DFT results

r2SCAN predicts that YFe$_{2}$Ga$_{2}$C in P4/mmm (remark: without LO-TO splitting) has an ω$_{max}$(Γ) of 530 cm⁻¹.